Compound; Space group; Method; Volume [Å³ per atom]
CaMgRh2C2; Fmmm; SevenNet-l3i5 (machine-learned potential); 14.8